Crystal, Case, Theory, Remark, Result
clean anatase TiO2(101), "S atom (bonded to 2 H, and to Ti of the surface; donating 2 H bonds to O) of intact adsorbed H2S, θ = 0.86 nm⁻²", HSE06 ΔSCF on r2SCAN+rVV10 geometries, not checked against measurements, core-level S 2p3/2 binding-energy shift (relative to S bonded to 2 H in gaseous H2S) -0.83 eV
bare (100)-oriented germanium surface with asymmetric dimers in a primitive (2×2) pattern, "S atom (bonded to 2 C) of intact adsorbed thiophene, θ = 0.78 nm⁻²", PBEsol ΔSCF on r2SCAN+rVV10 geometries, "not checked against measurements; less sure, as electrons probably drifted into a level that the hole pulls down", core-level S 2p3/2 binding-energy shift (relative to S bonded to 2 C in gaseous thiophene) -2.34 eV
adsorbate-free Mo (110) facet, "S atom (bonded to C, and to 2 Mo of the surface) of intact adsorbed COS, θ = 0.89 nm⁻²", r2SCAN ΔSCF on r2SCAN+rVV10 geometries, "not checked against measurements; partly dissociated, with a bond stretched by over 18%; at best metastable, as a reacted form is lower", "core-level S 2p3/2 binding-energy shift (relative to S bonded to C in gaseous COS, after adding the adsorbate-free surface's work function) -4.15 eV; initial-state part of the S 2p3/2 shift (relative to S bonded to C in gaseous COS, after adding the adsorbate-free surface's work function) -0.05 eV; final-state (screening) part of the S 2p3/2 shift (relative to S bonded to C in gaseous COS, after adding the adsorbate-free surface's work function) -4.10 eV"
bare W(110), "S atom (bonded to H and C, and to 2 W of the surface) of intact adsorbed BuSH, coverage 0.88 per nm²", r2SCAN ΔSCF on r2SCAN+rVV10 geometries, "not checked against measurements; at best metastable, as a reacted form is lower", "core-level S 2p3/2 binding-energy shift (relative to S bonded to H and C in gaseous BuSH, after adding the adsorbate-free surface's work function) -0.04 eV; initial-state part of the S 2p3/2 shift (relative to S bonded to H and C in gaseous BuSH, after adding the adsorbate-free surface's work function) 3.19 eV; final-state (screening) part of the S 2p3/2 shift (relative to S bonded to H and C in gaseous BuSH, after adding the adsorbate-free surface's work function) -3.23 eV"
"hydroxylated monoclinic ZrO2(-111), with 4.5 bridging OH per nm²", "S atom (bonded to H and C, and to Zr of the surface; donating an H bond to O) of intact adsorbed BuSH, coverage 0.75 per nm²", r2SCAN ΔSCF on r2SCAN+rVV10 geometries, "not checked against measurements; at best metastable, as a reacted form is lower; a bond of the surface opens", core-level S 2p3/2 binding-energy shift (relative to S bonded to H and C in gaseous BuSH) -1.48 eV; initial-state part of the S 2p3/2 shift (relative to S bonded to H and C in gaseous BuSH) 0.22 eV; final-state (screening) part of the S 2p3/2 shift (relative to S bonded to H and C in gaseous BuSH) -1.70 eV
Ru(0001) with 1 ML of H in fcc sites, "S atom (bonded to 2 O, and to 2 Ru of the surface) of intact adsorbed SO2, θ = 0.99 nm⁻²", r2SCAN ΔSCF on r2SCAN+rVV10 geometries, not checked against measurements; a bond of the surface opens, "core-level S 2p3/2 binding-energy shift (relative to S bonded to 2 O in gaseous SO2, after adding the adsorbate-free surface's work function) -4.81 eV; initial-state part of the S 2p3/2 shift (relative to S bonded to 2 O in gaseous SO2, after adding the adsorbate-free surface's work function) -0.43 eV; final-state (screening) part of the S 2p3/2 shift (relative to S bonded to 2 O in gaseous SO2, after adding the adsorbate-free surface's work function) -4.38 eV"